First-principles data

According to r²SCAN+rVV10, a polar o-phase (Pca21) Hf0.5Zr0.5O2 (001) film with 4 layers of metal ions and vacuum on both sides (P ∥ c, alternating Hf/Zr planes, 1 × (OH⁻ on the P+ face, H⁺ on the P− face) adsorbed per 26 Å²) (remark: not checked against measurements) has a surface stress along the cell's 5.04 Å edge (positive if tensile) of 1.88 N/m, a surface stress perpendicular to the cell's 5.04 Å edge (positive if tensile) of -0.67 N/m and a magnitude of the shear surface stress along the cell's 5.04 Å edge of 2.51 N/m.
According to r²SCAN+rVV10, an unsupported 8-cation-layer HfO2 (110) slab cleaved from the tetragonal P42/nmc phase (clean slab, indexed to a 3.6 × 3.6 × 5.2 Å bulk cell) (remark: not checked against measurements; it may have no barrier to the lower form; only metastable) has a surface stress along the cell's 5.04 Å edge (positive if tensile) of 3.86 N/m, a surface stress perpendicular to the cell's 5.04 Å edge (positive if tensile) of 7.29 N/m and a magnitude of the shear surface stress along the cell's 5.04 Å edge of 0.02 N/m.